Simulation summary

transformation of CH3C(O)OOH plus SiH(NH2)3 into CH3COOH plus Si(OH)(NH2)3 under aqueous conditions, undissociated species, c = 1 mol/L, pure H2O as implicit solvent only by LC-ωPBE-D3(BJ)/SMD//B3LYP-D4 (remark: checked against only a few measurements) → Gibbs energy of reaction at 25 °C -452.2 kJ/mol
NH3 on a Si(100)-(2×1) slab whose dimers each hold one NH2 and one H, with all NH2 on the same side of the row, coverage 0.85 × 10¹⁴ cm⁻², molecular state by RPA+rSE@PBEsol//r²SCAN+rVV10 (remark: not checked against measurements) → adsorption energy (negative if bound) -0.40 eV